First-principles data

When the reaction Ni(iPr-amd)* + H* → Ni* + HiPr-amd* on Al-terminated NiAl(100) (HiPr-amd: N,N'-diisopropylacetamidine, iPr-amd: N,N'-diisopropylacetamidinate) is calculated with harmonic transition-state theory on optB88-vdW//rev-vdW-DF2 (remark: the same calculation in rev-vdW-DF2 missed its lab check on barriers), the log10 of the site-normalized forward rate constant in s⁻¹ at unit coverages, 200 °C is -2.1, the log10 of the site-normalized forward rate constant in s⁻¹ at unit coverages, 300 °C is 0.6, the log10 of the site-normalized forward rate constant in s⁻¹ at unit coverages, 400 °C is 2.5 and the log₁₀(k_−1/s⁻¹), reverse step, per site with θ = 1 for each reacting adsorbate, T = 300 °C is 4.6.